Compound & Case & Functional & Remark & E_seg relative to the same defect in bulk CoSi2 (negative = bound) [eV] \\
\hline
diffusion of the Co vacancy along the coincidence interface of Si-terminated CoSi2(111) with β-Si3N4(0001) & 4:1 coincidence cell, rotation angle 0°, Si3N4 strained by -1.2% and -1.2% & PBEsol & the same calculation in r2SCAN missed its lab check; an idealized interface & -0.74 \\
diffusion of the Si self-interstitial along the coincidence interface of Si-terminated CoSi2(111) with two sheets of graphene & graphene strained by 0.1% and 0.1% to fit a 3:7 surface-cell match at 10.9° rotation & RPBE+D4 & the same calculation in r2SCAN missed its lab check; an idealized interface; the defect's lowest form includes an antisite, and might come apart; its dispersion energy is unsure & -1.80 \\